Simulation summary

HSE06 run on Ca2RhPt3Sn4 in P-4m2, neutral Sn-site vacancy (V_Sn) (site 1 of 3), periodic cell with 30 atoms finished: near-Fermi-level density of states (DOS, window half-width ≈ 0.4 eV) = 0.423 states/eV per atom
PBEsol run on CaMnP2O7 in P-1, Cl substituting for O (site 7 of 7), 1 in 28 finished: total spin moment per cell = 19 μ_B, largest single-site spin moment (m_max) = 4.312 μ_B
MACE-MPA-0 (machine-learned potential) run on Zr3Pt2PdAlIn2 in Amm2 finished: G_VRH = 43.90 GPa, aggregate Young's modulus Y (VRH) = 117.6 GPa, highest Γ-point phonon frequency of the simulation cell = 296.6 1/cm, polycrystalline Poisson's ratio ν (Hill average) = 0.340, longitudinal wave velocity of the polycrystalline aggregate = 4.279 km s⁻¹, S-wave velocity of the polycrystalline material = 2.108 km s⁻¹
HSE06 run on Ba2SrSb2 (11-20) in P-3m1, 8.6 Å slab finished: calculated minimum direct energy gap = 0.884 eV
LDA run on PtTe in R-3m, substitutional Ca impurity at the Pt site (Ca_Pt), with 3.85% calcium finished: near-Fermi-level density of states (DOS, window half-width ≈ 0.4 eV) = 0.485 states/eV per atom
TM run on bixbyite indium oxide, substitutional Ru impurity at the In site (Ru_In) (site 1 of 2), on 1 of 16 sublattice sites finished: total spin moment per cell = 1.073 μ_B, largest single-site spin moment (m_max) = 0.906 μ_B
PBEsol run on Rh2Pt in I4/mmm, (110) surface, 9.5 Å film finished: calculated energy band gap = 0.0 eV
DD-r2SCANH run on Pb3Cd3S5Se in P1 finished: calculated widest gap in the density of states around EF = 1.583 eV, calculated energy of the lowest unoccupied state relative to the highest occupied state = 1.583 eV
optPBE-vdW run on Ba2InO3F (100) in P4/nmm, 4.2 Å slab finished: VBM depth below vacuum = 4.6 eV
HSE06+D3 run on CaS2C2O6F6 in R-3 finished: calculated minimum direct energy gap = 8.524 eV
r2SCAN run on CaHgO2 (11-20) in P63/mmc, 7.1 Å slab finished: average nearest-neighbor distance ⟨dNN⟩ = 2.037 Å, extent of the slab's atomic coordinates along the surface normal = 5.298 Å, min. internuclear distance = 1.955 Å
r2SCAN run on Au3Cu4InSn8 in P3m1, neutral Sn vacancy (site 4 of 8), 48-atom cell finished: mean outward displacement of first-shell atoms from the defect site = 0.088 Å, maximum atomic displacement in the host lattice = 0.321 Å
r2SCAN run on Sn2Zr3Se8 (110) in C2/m, 13.3 Å slab finished: specific surface energy = 0.4 J m-2
r2SCAN run on VWCr2 in P4/mmm, neutral vanadium-site vacancy (v_V), 32-atom supercell, elemental reference states finished: formation energy = 4.9 eV
r2SCAN run on Ca3YPd4 in P4/mmm finished: near-Fermi-level density of states (DOS, window half-width ≈ 0.4 eV) = 0.384 states/eV per atom
PBEsol run on Pt2NiCuAl6 in Cm, substitutional Au impurity at the Pt site (Au_Pt) (next to 8 Al, 2 Cu and 1 Pt), on 1 of 6 sublattice sites finished: near-Fermi-level density of states (DOS, window half-width ≈ 0.4 eV) = 0.206 states/eV per atom
HSE06 run on CaCu2O3 in Pmmn (remark: doubtful: the average over energy may be far from the value at the Fermi level itself, and can even change the other way) finished: near-Fermi-level density of states (DOS, window half-width ≈ 0.4 eV) = 0.188 states/eV per atom
r2SCAN run on La2MnPt3As4 in P-4m2, neutral Pt-on-As antisite (site 3 of 3), 30-atom cell, from the pure elements (remark: not the ground state) finished: formation energy = 1.0 eV
r2SCAN run on Ga6PAs5 (100) in C2, 6.0 Å slab finished: specific surface energy = 0.8 J m-2
r2SCAN+D3(BJ) run on indium vanadate-I, substitutional Ti impurity at the In site (Ti_In) (site 2 of 2), on 1 of 4 sublattice sites finished: total spin moment per cell = 1 μ_B, largest single-site spin moment (m_max) = 0.405 μ_B
MACE-MPA-0 (machine-learned potential) run on SrPtZn in P-6m2, (11-20) surface, 8.6 Å film finished: specific surface energy = 0.8 J m-2
HISS run on Y2AgSe in Cmcm finished: calculated energy band gap = 0.0 eV
HSE06 run on CaNi2O5 in Pmmn, (100) surface, 3.6 Å film finished: electron affinity = 3.8 eV
PBEsol run on ScZr2Ni2 (100) in P4/mbm, 10.9 Å slab finished: specific surface energy = 1.8 J m-2